Calculations on a Zn atom (bonded to 4 O at 1.92 to 2.15 Å) in InGaZnO4 in the amorphous state (defect-free, quenched sample 1) with LAK on r2SCAN geometries (remark: such values missed their lab check; a learned potential made the glass; the sign means little, as η is near 1) yield an electric quadrupole interaction constant C_Q(⁶⁷Zn) of 27.1 MHz.